crystal; symmetry; functional; formation enthalpy [eV/atom]
Pb2KCl5; P21/c, monoclinic; r²SCAN+rVV10; -1.7